crystal	system	theory	remark	result
Nb-doped MgZnO2 (Pmc2₁), 6.25% Nb_Mg, 1.3×10²¹ cm⁻³	ordered alloy, periodic array of neutral dopants, at the undoped r2SCAN lattice, no spin-orbit coupling	DFT-r2SCAN	the same calculation in HSE06 missed its lab check	calculated ΔEg on doping (host-like band edges) -0.013 eV
Si-doped AlN (P63mc, 2.78% of Al sites substituted, 1.3×10²¹ cm⁻³)	periodic array of neutral dopants, at the undoped r2SCAN lattice, site symmetry m, no spin-orbit coupling	LAK on r2SCAN geometries	not checked against measurements; another form is close in energy, and other methods may prefer it; other states lie between the host-like edges	calculated ΔEg on doping (host-like band edges) 0.002 eV
Ti-doped 4H-SiC (P6₃mc, 1.56% of Si sites substituted, 7.6×10²⁰ cm⁻³)	periodic array of neutral dopants, site beside 4 C (quasi-cubic), at the undoped r2SCAN lattice, site symmetry 3m, no spin-orbit coupling	DFT-r2SCAN	the same calculation in HSE06 missed its lab check; another form is close in energy, and other methods may prefer it	calculated ΔEg on doping (host-like band edges) -0.004 eV
zinc-blende SiC (3C, F-43m) with 3.12% V substitution on the Si sublattice (1.5×10²¹ dopants/cm³)	periodic array of neutral dopants, at the undoped r2SCAN lattice, site symmetry -42m, no spin-orbit coupling	HSE06 on r2SCAN geometries	not checked against measurements; another form is close in energy, and other methods may prefer it; other states lie between the host-like edges	calculated ΔEg on doping (host-like band edges) 0.105 eV; calculated minimum filled-to-empty band gap E_gap of the doped material across the Brillouin-zone sampling points 1.757 eV
Cu-doped CdTe (F-43m, 9.0×10²⁰ cm⁻³, 6.25% of Cd sites substituted)	periodic array of neutral dopants, at the undoped r2SCAN+rVV10 lattice, no spin-orbit coupling	TASK on r2SCAN geometries	the same calculation in HSE06 missed its lab check	calculated ΔEg on doping (host-like band edges) -0.177 eV
S-doped InSb (F-43m, 9.0×10²⁰ cm⁻³, 6.25% of Sb sites substituted)	periodic array of neutral dopants, at the undoped r2SCAN+rVV10 lattice, no spin-orbit coupling	HSE06 on r2SCAN geometries	this method missed its lab check	calculated ΔEg on doping (host-like band edges) -0.263 eV
hexagonal 2H-WSe2 (P63/mmc) with W sites 4.17% occupied by Zr (6.7×10²⁰ dopants/cm³)	bulk layered crystal, periodic array of neutral dopants, at the undoped r2SCAN+rVV10 lattice, no spin-orbit coupling	LAK on r2SCAN+rVV10 geometries	the same calculation in HSE06 missed its lab check	calculated ΔEg on doping (host-like band edges) -0.094 eV
crystalline InGaZnO4 (R3m) containing 7.7×10²⁰ cm⁻³ of substitutional Lu on 6.25% of the Ga positions	crystal with Ga and Zn in separate layers, periodic array of neutral dopants, at the undoped r2SCAN lattice, no spin-orbit coupling	DFT-r2SCAN	the same calculation in HSE06 missed its lab check	calculated ΔEg on doping (host-like band edges) 0.062 eV
indium-doped Si3Ge (P-4m2) containing 3.8×10²⁰ cm⁻³ of substitutional In_Ge (3.12% of that sublattice)	ordered alloy, periodic array of neutral dopants, at the undoped r2SCAN lattice, no spin-orbit coupling	LAK on r2SCAN geometries	the same calculation in HSE06 missed its lab check	calculated ΔEg on doping (host-like band edges) -0.115 eV
Zn2SnO4 (P4122) with 6.25% of the Zn sites occupied by Si (1.5×10²¹ cm⁻³)	periodic array of neutral dopants, site beside 4 O, at the undoped r2SCAN lattice, site symmetry 2, no spin-orbit coupling	LAK on r2SCAN geometries	the same calculation in HSE06 missed its lab check; another form is close in energy, and other methods may prefer it	calculated ΔEg on doping (host-like band edges) -0.132 eV
N-doped InAs (F-43m, 2.8×10²⁰ cm⁻³, 1.56% of As sites substituted)	periodic array of neutral dopants, at the undoped r2SCAN+rVV10 lattice, no spin-orbit coupling	DFT-r2SCAN	the same calculation in HSE06 missed its lab check; the doped cell's gap is inverted; the doped cell is a semimetal	calculated ΔEg on doping (host-like band edges) -0.169 eV
wurtzite CdS (P63mc) with Ga on 6.25% of the Cd sites (1.2×10²¹ cm⁻³)	periodic array of neutral dopants, at the undoped r2SCAN+rVV10 lattice, no spin-orbit coupling	TASK on r2SCAN geometries	the same calculation in HSE06 missed its lab check	calculated ΔEg on doping (host-like band edges) -0.338 eV